{"formula": "layer of atomic bromine adsorbed on silicon-terminated C49-TiSi2(021) (cell axes ordered a < c < b)", "case": "A = 1.36 nm²", "xc": "rev-vdW-DF2", "remark": "not checked against measurements; at best metastable in rev-vdW-DF2; may be far too high, as forms that rebuild the surface were set aside", "mean formation energy per adsorbate at 11.1 per nm², against Br2(g) [eV]": -1.33}
{"formula": "hydroxylated bixbyite In2O3(111) with a bridging OH coverage of 3.4 per nm², in which 2.3 OH per nm² have been replaced by F", "case": "cell area 1.78 nm²", "xc": "r²SCAN+rVV10", "Q_Bader (mean) of added F bound to 2 In [e]": -0.79, "mean F-In bond distance for added F coordinated to 2 In [angstrom]": 2.244}
{"formula": "loss of one H atom from adsorbed CH3CCH to the Ru(0001) surface, leaving CH3CC* and H*", "xc": "harmonic transition-state theory on optB88-vdW//rev-vdW-DF2", "remark": "the same calculation in rev-vdW-DF2 missed its lab check on barriers", "lg(k_fwd/s⁻¹) at 200 °C": 7.2, "lg(k_fwd/s⁻¹) at 300 °C": 8.3, "lg(k_fwd/s⁻¹) at 400 °C": 9.1, "log10 of the backward rate constant in site⁻¹ s⁻¹ at 300 °C and unit coverages": 6.8, "log10 of the fraction of gas-phase collisions with the surface that lead to reaction at 300 °C": 0.0}
{"formula": "GaN (space group P63mc) with 1.39% Si occupancy of the Ga sites (6.1×10²⁰ Si atoms per cm³)", "case": "periodic dopants in the neutral charge state, lattice vectors of the r2SCAN-relaxed undoped host, spin-orbit effects omitted", "xc": "r²SCAN", "remark": "not checked against measurements", "doping shift ΔE_v of the lowest-energy component of the split VB edge [eV]": -0.359, "spectral weight of the lowest VBM-derived level [%]": 8, "change in energy with doping of the next-to-lowest level arising from valence band edge splitting [eV]": -0.005, "Bloch spectral weight of the second level of the split VBM in order of increasing energy [%]": 89}
{"formula": "(101)-oriented α-cristobalite SiO2 with surface Si–H species at an areal density of 4.9 nm⁻²", "case": "reaction Si-H* + aniline → Si-NHPh* + H2, in-plane cell area 1.63 nm², pressure of the gas 10 Pa", "xc": "transition-state theory on rev-vdW-DF2//r²SCAN+rVV10", "remark": "this method missed its lab check on sticking probabilities", "log10 of the net rate per site in s⁻¹ at 150 °C, ignoring competing reactions": -17.5, "log10 of the net rate per site in s⁻¹ at 250 °C, ignoring competing reactions": -14.2, "log10 of the net rate per site in s⁻¹ at 350 °C, ignoring competing reactions": -12.0, "log10 of the net rate per site in s⁻¹ at 450 °C, ignoring competing reactions": -10.4}
{"formula": "β-Ga2O3", "sg": "C2/m", "case": "C on O's site next to Li on Ga's site, in its lowest form at each charge", "xc": "r²SCAN", "remark": "not checked against measurements", "P_min (q = +2, E_F at VBM), lowest principal value of the elastic dipole tensor P_ij (P > 0 for expansion) [eV]": 3.6, "intermediate principal value of the elastic dipole tensor (positive = expansive) for charge state +2, Fermi level at the VBM [eV]": 10.6, "maximum principal elastic dipole, charge +2, E_F − E_VBM = 0 (positive for expansion) [eV]": 21.2}
{"formula": "4H-silicon carbide", "sg": "P63mc, No. 186", "case": "vacancy–B defect pair (V_C–B_Si), 4H polytype, charge 0, spin 1/2, on the hexagonal site of C and the quasi-cubic site of Si, about Cs symmetry, nucleus: Si with 4 C at 1.88 Å, 3.04 Å from the atom with the most spin", "xc": "DD-PBE0 on HSE06 geometries", "atomic spin population (Voronoi partitioning) [electrons]": 0.019}
{"formula": "reaction RhO(MeCp)* → Rh(MeCp)* + O* on Rh(211)", "xc": "optB88-vdW//rev-vdW-DF2", "remark": "the same calculation in rev-vdW-DF2 missed its lab check", "intrinsic activation energy of the surface step, from the adsorbed reactant [eV]": 0.09}
{"formula": "wurtzite-type Al0.67Sc0.33N with calcium substituted on 4.17% and silicon on 4.17% of the cation sites", "case": "zero stress, one Al28Sc16Si2Ca2N48 special quasirandom structure (SQS), single-domain", "xc": "PBEsol", "remark": "the same calculation in r2SCAN+rVV10 missed its lab check", "piezoelectric strain coefficient d33 [pm/V]": 27.4, "piezoelectric strain coefficient d31 [pm/V]": -10.2, "piezoelectric strain coefficient d15 [pm/V]": -3.3, "effective d33,f of a film clamped by its substrate, along c [pm/V]": 13.32}
{"formula": "Ti grown pseudomorphically on Pd(111)", "case": "3 ML", "xc": "r²SCAN+rVV10", "remark": "the slab's magnetism may be an artefact", "workfunction [eV]": 4.33, "d_min(first layer–Pd_sub) [angstrom]": 2.66, "top-layer spin magnetic moment per atom (Hirshfeld, absolute value) [μ_B]": 1.12, "E_d − E_F of the surface layer [eV]": 1.32}
{"formula": "silver bismuth oxide (Ag2BiO3)", "sg": "Pnna, No. 52", "case": "relaxed using the r2SCAN functional, a the shortest axis and c the longest", "xc": "r²SCAN + Boltzmann transport with a constant mean free path", "remark": "this method missed its lab check; its Fermi surface is small, so slight doping could change this greatly; so anisotropic that a polycrystal's value can lie far from the mean", "normal Hall coefficient at 295 K (low field along a, negative for n-type conduction) [×10⁻¹⁰ m³/C]": -435, "ordinary R_H at 295 K (H ∥ b, low-field limit, negative if electron-like) [×10⁻¹⁰ m³/C]": -250, "low-field ordinary Hall coefficient R_H at 295 K for B ∥ c [×10⁻¹⁰ m³/C]": 253, "directionally averaged low-field Hall coefficient R_0 at T = 295 K [×10⁻¹⁰ m³/C]": -144}
{"formula": "GaAs (gallium(III) arsenide)", "sg": "F-43m, No. 216", "case": "Al on Ga's site at the extrinsic stacking fault on (111), q = 0", "xc": "PBEsol on rescaled r²SCAN geometries (VASP)", "remark": "not checked against measurements", "E_seg at the site nearest the fault plane, negative for binding [eV]": -0.013}